rev-vdW-DF2 predicts that intermetallic PtIr₂Cu₃ (P-6m2) ((0001) biaxial strain, ε = +0.75%) has a density of states within about 0.2 eV of the Fermi level of 1.144 states/eV per atom, an energy relative to the unstrained cell of 2.258 meV/atom and a mean in-plane stress, positive in tension of 3.392 GPa. HSE06 predicts that intermetallic CoPdNi₂ (R3m) ((0001) biaxial strain, ε = +1.2%) has a density of states within about 0.2 eV of the Fermi level of 0.311 states/eV per atom, a spin polarisation near the Fermi level of -24.07 %, a largest spin moment on one atom of 2.237 μB, an energy relative to the unstrained cell of 18.24 meV/atom and a mean in-plane stress, positive in tension of 7.284 GPa. v2-sregTM predicts that Sn2Si3C3 (Pm) (+1% biaxial strain in the (100) plane) has a density of states within about 0.2 eV of the Fermi level of 0.186 states/eV per atom. HISS predicts that α-titanium ((10-10) biaxial strain, ε = +1.2%) has a density of states within about 0.2 eV of the Fermi level of 0.532 states/eV per atom, a mean Fermi velocity of 4.414 10⁵ m/s, an energy relative to the unstrained cell of 3.549 meV/atom and a mean in-plane stress, positive in tension of 2.985 GPa. HSE06 predicts that Mg2Sc6C (Fm-3m) (on the lattice of Mg2Sc6O) has a density of states within about 0.2 eV of the Fermi level of 0.553 states/eV per atom. r2SCAN predicts that the silver cobalt phosphide AgCoP (P4/nmm) has a density of states within about 0.2 eV of the Fermi level of 0.500 states/eV per atom, a spin polarisation near the Fermi level of 50.67 % and a largest spin moment on one atom of 0.625 μB. HSE06 predicts that intermetallic IrNiCu (I4mm) (external pressure of 2.5 GPa) has a density of states within about 0.2 eV of the Fermi level of 0.701 states/eV per atom and a mean Fermi velocity of 3.927 10⁵ m/s. LDA predicts that Au2PtIn (I4/mmm) has a density of states within about 0.2 eV of the Fermi level of 0.363 states/eV per atom and a mean Fermi velocity of 9.241 10⁵ m/s. mBEEF gives the cobalt ruthenium silicide Co₂RuSi₂ (I4/mmm) a density of states within about 0.2 eV of the Fermi level of 0.964 states/eV per atom. HSE12+SOC gives η-AuSn4 (Ccce) (-0.8% uniaxial strain along [001]) a density of states within about 0.2 eV of the Fermi level of 0.361 states/eV per atom, an energy relative to the unstrained cell of 0.479 meV/atom and a uniaxial stress, positive in tension of -0.721 GPa. r²SCAN+SOC gives FeSnF6 (R-3) a density of states within about 0.2 eV of the Fermi level of 0.635 states/eV per atom, a largest spin moment on one atom of 3.743 μB and a largest orbital moment on one atom, in size of 0.131 μB. AM05 predicts that intermetallic Ti₄ZrRh (P4/mmm) (constrained to the Hf₄ZrRh lattice) has a density of states within about 0.2 eV of the Fermi level of 1.298 states/eV per atom. HSE06 gives platinum (Pt) (ε_biax = +1% in the (110) plane, all other strains zero) a density of states within about 0.2 eV of the Fermi level of 1.451 states/eV per atom, a mean Fermi velocity of 4.910 10⁵ m/s, an energy relative to the unstrained cell of 5.065 meV/atom and a mean in-plane stress, positive in tension of 5.225 GPa. PBEsol gives the yttrium hafnium antimonide YHfSb (P4/nmm) a density of states within about 0.2 eV of the Fermi level of 0.812 states/eV per atom, a shear modulus (Hill average) of 44.54 GPa, a Young's modulus (Hill average) of 115.3 GPa, an elastic constant C11 of 125.3 GPa, an elastic constant C12 of 85.44 GPa and an elastic constant C13 of 61.86 GPa. TASK predicts that intermetallic CsZn₂ (Imma) has a density of states within about 0.2 eV of the Fermi level of 0.385 states/eV per atom. PBEsol+SOC predicts that FeSi-type PtAl ((111) biaxial strain, ε = -0.8%) has a density of states within about 0.2 eV of the Fermi level of 0.207 states/eV per atom. LDA predicts that intermetallic TaPd₂ (Immm) (ε_biax = +3.6% in the (001) plane, all other strains zero) (remark: doubtful: the average over energy may be far from the value at the Fermi level itself, and can even change the other way) has a density of states within about 0.2 eV of the Fermi level of 0.623 states/eV per atom. PBEsol predicts that MgCdHgMnO₄ (Cm) (constrained to the MgCdHgZnO₄ lattice) has a density of states within about 0.2 eV of the Fermi level of 0.290 states/eV per atom, a spin polarisation near the Fermi level of 57.85 % and a largest spin moment on one atom of 3.459 μB. HSE12 gives BaPt2Cu2 (I4/mmm) a density of states within about 0.2 eV of the Fermi level of 0.220 states/eV per atom. PBEsol predicts that the titanium iron cobalt silicide TiFeCoSi (F-43m) has a density of states within about 0.2 eV of the Fermi level of 0.500 states/eV per atom, a mean Fermi velocity of 2.205 10⁵ m/s, a spin polarisation near the Fermi level of 94.67 % and a largest spin moment on one atom of 0.585 μB. HSE03 gives the palladium germanide Pd₅Ge (C2/m) a density of states within about 0.2 eV of the Fermi level of 0.421 states/eV per atom. PBEsol+SOC gives intermetallic Fe₂Pd₄CuPt (Cmmm) a density of states within about 0.2 eV of the Fermi level of 0.695 states/eV per atom, a largest spin moment on one atom of 3.204 μB and a largest orbital moment on one atom, in size of 0.097 μB. LDA predicts that the zinc magnesium platinum antimonide ZnMgPtSb (F-43m) has a density of states within about 0.2 eV of the Fermi level of 0.444 states/eV per atom and a mean Fermi velocity of 7.663 10⁵ m/s. PBEsol gives Ge₆SiC (R3m) (uniaxial strain ε = -1% along [0001]) a density of states within about 0.2 eV of the Fermi level of 0.081 states/eV per atom, an energy relative to the unstrained cell of 1.097 meV/atom and a uniaxial stress, positive in tension of -1.788 GPa. LDA predicts that ordered Ti₀.₅Hf₀.₅S₀.₅Se₁.₅ (P3m1) has a density of states within about 0.2 eV of the Fermi level of 0.177 states/eV per atom. optB88-vdW predicts that Heusler HfCu₂Al (Fm-3m) has a density of states within about 0.2 eV of the Fermi level of 0.304 states/eV per atom and a mean Fermi velocity of 7.697 10⁵ m/s. HSE06 gives intermetallic RuPt₂Li (P4/mmm) a density of states within about 0.2 eV of the Fermi level of 0.663 states/eV per atom and a mean Fermi velocity of 4.726 10⁵ m/s. HSE06 gives the lead germanide PbGe₃ (Cmcm) a density of states within about 0.2 eV of the Fermi level of 0.044 states/eV per atom. PBEsol predicts that intermetallic LiMg (P-6m2) has a density of states within about 0.2 eV of the Fermi level of 0.480 states/eV per atom, a Drude plasma energy (mean over directions) of 6.997 eV, a Drude plasma energy (in the basal plane) of 7.410 eV, a Drude plasma energy (along c) of 6.087 eV, a resistivity times mean free path, ρλ (mean over directions) of 9.342 10⁻¹⁶ Ω m² and a resistivity times mean free path, ρλ (in the basal plane) of 8.317 10⁻¹⁶ Ω m². rVV10 predicts that Ti₂TaGe₂Si₄ (C222) has a density of states within about 0.2 eV of the Fermi level of 0.321 states/eV per atom. r²SCAN+SOC predicts that NiAs-type scandium monotelluride (P6₃/mmc) ([11-20] axis strained by +3%, remaining dimensions unchanged) has a density of states within about 0.2 eV of the Fermi level of 0.813 states/eV per atom, an energy relative to the unstrained cell of 6.878 meV/atom and a uniaxial stress, positive in tension of 2.603 GPa. HSE06 gives intermetallic Mg₂Au₃Zn₃ (Amm2) a density of states within about 0.2 eV of the Fermi level of 0.220 states/eV per atom.